- YB in R-3m: HSE06 hybrid DFT (remark: without LO-TO splitting) highest zone-center phonon 667 cm⁻¹
- YTi5Al4 in P4/mmm, keeping the YSc5Al4 lattice: r2SCAN meta-GGA mean distance to the nearest neighbour 2.938 Å, mean distance from the Ti site to its first shell of neighbours 2.894 Å
- CsNiH in Cmcm, on the lattice of FrNiH: r2SCAN meta-GGA lowest optical phonon at the zone centre (negative if imaginary) 36.48 cm⁻¹
- ordered ScMg0.5Zn0.5 in P4/mmm: r2SCAN meta-GGA density of states within about 0.2 eV of the Fermi level 0.914 states/eV per atom, Drude plasma energy (mean over directions) 3.054 eV, Drude plasma energy (in the basal plane) 2.998 eV, Drude plasma energy (along c) 3.164 eV, resistivity times mean free path, ρλ (mean over directions) 16.46 10⁻¹⁶ Ω m², resistivity times mean free path, ρλ (in the basal plane) 16.65 10⁻¹⁶ Ω m²
- RbBaBi in P63/mmc: MACE-MPA-0 (machine-learned potential) bulk modulus 21 GPa
- Pb4CdTe5 in I4/m: PET-MAD-S 1.6 (machine-learned potential) shear modulus (Hill average) 19.06 GPa, Young's modulus (Hill average) 49.20 GPa, elastic constant C11 80.66 GPa, elastic constant C12 29.42 GPa, elastic constant C13 8.97 GPa, elastic constant C33 96.15 GPa
- Pb4Mg3Se2Te5 in R3m: r2SCAN meta-GGA volume 38.2 Å³ per atom
- Mg6Hf2ZrIn3 in C2/m: r²SCAN+SOC (remark: doubtful: it includes the strain energy of another functional's geometry) formation energy -0.18 eV per atom
- Be2TeO in Cmmm: DFT (PBEsol) (remark: doubtful: the cell and its end members may not have kept one structure) energy of mixing from BeO and BeTe in the P42/mnm structure 391.4 meV/atom
- Re3FeB4 in Pm: PET-OMat-S (machine-learned potential) elastic Debye temperature 466.9 K
- Li2GaAlO4 in I-4: LDA+U calculated smallest direct gap 4.304 eV
- LaIrSb in P63/mmc, on the lattice of LaNiSb: DFT (PBEsol) resistivity times mean free path, ρλ (along c) 10.34 10⁻¹⁶ Ω m²
- La2PdCu in Amm2: DFT (PBEsol) lowest optical phonon at the zone centre (negative if imaginary) 71.57 cm⁻¹
- Mo4AlGeC2 in P-6m2: PET-MAD-S 1.6 (machine-learned potential) volume 13.4 Å³ per atom
- Cs2RbAsF6 in Fm-3m, [110] axis strained uniaxially by -0.8%: r2SCAN meta-GGA (remark: without LO-TO splitting) highest zone-center phonon 480 cm⁻¹
- HgTlInSnBr4 in Cm: r2SCAN meta-GGA (remark: without LO-TO splitting) highest zone-center phonon 129 cm⁻¹